First-principles data

- (0001)-oriented wurtzite Al0.67Sc0.33N between short-circuited titanium-terminated TiN(111) electrodes, 8 cation planes thick, ordered alloy with zigzag chains of the rarer cation, rock-salt TiN strained to fit the film, abrupt single-domain model, with Hf in place of all the outermost cations at its top interface, polarized toward the top interface: RPBE on r2SCAN+rVV10 geometries (remark: not checked against measurements; the electrode is strained by up to 5.6%) shift of the top interface's electron barrier from the stoichiometric interface's -0.83 eV
- RuAl(110)/Pca2_1-Hf0.5Zr0.5O2(001)/RuAl(110) heterostructure under short-circuit boundary conditions, 8 cation monolayers, ordered alloy, CsCl-type RuAl adapted to the film's in-plane lattice, sharp single-domain model, polarization taken relative to cubic fluorite, top interface with 1/2 additional N per outermost cation, polarization pointing from the top interface toward the bottom: TASK on r2SCAN+rVV10 geometries (remark: not checked against measurements) shift of the top interface's electron barrier from the stoichiometric interface's 0.12 eV
- a shorted capacitor of polar (Pca21) ZrO2 (111) between Ru(0001) electrodes, 6 cation planes thick, hcp Ru strained to fit the film, abrupt single-domain model, polarization counted from cubic fluorite, with 1/2 F added for each outermost cation at its top interface, polarized away from the top interface: TASK on r2SCAN+rVV10 geometries (remark: not checked against measurements) shift of the top interface's electron barrier from the stoichiometric interface's 0.00 eV
- short-circuited Rh(111)/Hf0.5Zr0.5O2(111)/Rh(111) capacitor with the film in the ferroelectric Pca2_1 phase, 6 cation planes thick, ordered alloy, fcc Rh strained to fit the film, abrupt single-domain model, polarization counted from cubic fluorite, with 1/2 O added for each outermost cation at its top interface, polarized away from the top interface: r2SCAN+rVV10 (remark: not checked against measurements) shift of the top interface's electron barrier from the stoichiometric interface's 0.60 eV
- short-circuited RuO2(100)/Hf0.5Zr0.5O2(001)/RuO2(100) capacitor with a polar Pca2_1 film and O-terminated electrodes, 8 cation planes thick, ordered alloy, rutile RuO2 strained to fit the film, abrupt single-domain model, polarization counted from cubic fluorite, with 1 O removed for each outermost cation at its top interface, polarized away from the top interface: RPBE on r2SCAN+rVV10 geometries (remark: not checked against measurements; an electrode reconstructed; sensitive to spin; sensitive to spin in the reference capacitor; the reference film became distorted at an interface) shift of the top interface's electron barrier from the stoichiometric interface's -1.36 eV
- a shorted capacitor of polar (Pca21) HfO2 (001) between W(110) electrodes, 8 cation planes thick, bcc W strained to fit the film, abrupt single-domain model, polarization counted from cubic fluorite, with 1/2 O removed and 1/2 N added for each outermost cation at its top interface, polarized away from the top interface: TASK on r2SCAN+rVV10 geometries (remark: not checked against measurements) shift of the top interface's electron barrier from the stoichiometric interface's -0.07 eV
- a shorted capacitor of polar (Pca21) Hf0.5Zr0.5O2 (111) between Pt(111) electrodes, 6 cation planes thick, ordered alloy, fcc Pt strained to fit the film, abrupt single-domain model, polarization counted from cubic fluorite, with Y in place of all the outermost cations and 1/2 O removed for each outermost cation at its top interface, polarized away from the top interface: LDA on r2SCAN+rVV10 geometries (remark: not checked against measurements; an electrode reconstructed in the reference capacitor) shift of the top interface's electron barrier from the stoichiometric interface's 0.92 eV
- shorted FeCAP made of (001)-oriented Pca21 Hf0.5Zr0.5O2 and W(110) electrodes, 8 cation planes thick, ordered alloy, bcc W strained to fit the film, abrupt single-domain model, polarization counted from cubic fluorite, with Zr in place of all the outermost cations at its top interface, polarized toward the top interface: RPBE on r2SCAN+rVV10 geometries (remark: not checked against measurements) shift of the top interface's electron barrier from the stoichiometric interface's 0.09 eV
- short-circuited Pt(001)/BaTiO3(001)/Pt(001) capacitor with a tetragonal P4mm film, 17 cation planes, terminated by TiO2, fcc Pt lattice-matched to the film, abrupt interfaces, single-domain polarization, all outermost cations at the top interface substituted by Sn, upward polarization (toward the top): LDA on r2SCAN+rVV10 geometries (remark: not checked against measurements; carriers spilled into the film in r2SCAN+rVV10, so barriers and fields reflect a pinned band edge, not the interface in the reference capacitor) shift of the top interface's electron barrier from the stoichiometric interface's 1.59 eV
- Pca2_1 Hf0.5Zr0.5O2(001) ferroelectric capacitor with Si-terminated CoSi2(001) electrodes under short-circuit boundary conditions, 8 cation planes thick, ordered alloy, fluorite-type CoSi2 strained to fit the film, abrupt single-domain model, polarization counted from cubic fluorite, with 1/2 F added for each outermost cation at its top interface, polarized toward the top interface: TASK on r2SCAN+rVV10 geometries (remark: not checked against measurements; the electrode is strained by up to 5.1%) shift of the top interface's electron barrier from the stoichiometric interface's 0.00 eV
- short-circuited TiN(111)/Hf0.5Zr0.5O2(001)/TiN(111) capacitor with a polar Pca2_1 film and N-terminated electrodes, 8 cation planes thick, ordered alloy, rock-salt TiN strained to fit the film, abrupt single-domain model, polarization counted from cubic fluorite, with 1/2 O added and 1/2 H added for each outermost cation at its top interface, polarized toward the top interface: LDA on r2SCAN+rVV10 geometries (remark: not checked against measurements; an electrode reconstructed; an electrode reconstructed in the reference capacitor) shift of the top interface's electron barrier from the stoichiometric interface's -1.74 eV
- a shorted capacitor of polar (Pca21) Hf0.5Zr0.5O2 (001) between Ta-ended TaN(111) electrodes, 8 cation planes thick, ordered alloy, rock-salt TaN strained to fit the film, abrupt single-domain model, polarization counted from cubic fluorite, with 1/2 O added for each outermost cation at its top interface, polarized away from the top interface: RPBE on r2SCAN+rVV10 geometries (remark: not checked against measurements; an electrode reconstructed; an electrode reconstructed in the reference capacitor) shift of the top interface's electron barrier from the stoichiometric interface's -0.29 eV
- wurtzite AlN(0001) film sandwiched between two Pt(111) electrodes under short-circuit boundary conditions, 8 cation planes thick, fcc Pt strained to fit the film, abrupt single-domain model, with 1/3 H added for each outermost cation at its top interface, polarized toward the top interface: TASK on r2SCAN+rVV10 geometries (remark: not checked against measurements; an electrode reconstructed; an electrode reconstructed in the reference capacitor) shift of the top interface's electron barrier from the stoichiometric interface's -0.11 eV
- short-circuited TiN(111)/ZrO2(001)/TiN(111) capacitor with a polar Pca2_1 film and Ti-terminated electrodes, 8 cation planes thick, rock-salt TiN strained to fit the film, abrupt single-domain model, polarization counted from cubic fluorite, with 1/2 O added and 1/2 H added for each outermost cation at its top interface, polarized away from the top interface: TASK on r2SCAN+rVV10 geometries (remark: not checked against measurements; a band edge is near the Fermi level in r2SCAN+rVV10, so carriers may spill into the film; electrons in the film probably pin an interface's barrier; a band edge is near the Fermi level in r2SCAN+rVV10, so carriers may spill into the film in the reference capacitor; electrons in the film probably pin an interface's barrier in the reference capacitor) shift of the top interface's electron barrier from the stoichiometric interface's -0.03 eV
- short-circuited IrO2(100)/Hf0.5Zr0.5O2(001)/IrO2(100) capacitor with a polar Pca2_1 film and O-terminated electrodes, 8 cation planes thick, ordered alloy, rutile IrO2 strained to fit the film, abrupt single-domain model, polarization counted from cubic fluorite, with 1/2 O removed and 1/2 F added for each outermost cation at its top interface, polarized away from the top interface: LDA on r2SCAN+rVV10 geometries (remark: not checked against measurements; the reference film became distorted at an interface) shift of the top interface's electron barrier from the stoichiometric interface's -0.74 eV
- wurtzite Al0.67Sc0.33N(0001) film sandwiched between two Mo(110) electrodes under short-circuit boundary conditions, 8 cation planes thick, ordered alloy with zigzag chains of the rarer cation, bcc Mo strained to fit the film, single domain, with 1/3 O added for each outermost cation at its top interface, polarized away from the top interface: LDA on r2SCAN+rVV10 geometries (remark: not checked against measurements; an interface reacted) shift of the top interface's electron barrier from the stoichiometric interface's 0.30 eV